With r2SCAN, we obtain for WVC2 [P-6m2] a calculated Eg of 0.00 eV.
With PBEsol0, we obtain for TiGeO4 [Cmmm] a calculated Eg of 3.55 eV.
With HSE03, we obtain for PbTiO2S [Amm2] (at 12 GPa) a calculated Eg of 1.15 eV.
Calculations on RhSn [P213] (-0.5% uniaxial strain along [110]) with PBEsol yield a calculated Eg of 0.00 eV.
Calculations on Mn2Ca2N [P4/mmm] (-0.5% (001) biaxial strain) with PBEsol yield a calculated Eg of 0.00 eV.
Calculations on PtK2SeS [Pmmm] (-2.4% (001) biaxial strain) with RPBE yield a calculated Eg of 1.08 eV.
With PBE, we obtain for Al2In2S5O [C2] (+2% strain along the [100] axis, no transverse cell relaxation) a calculated Eg of 0.65 eV.
Calculations on Nb2Zr3O10 [C2/m] (uniaxial strain ε = -2.4% along [100]) with PBEsol yield a calculated Eg of 0.00 eV.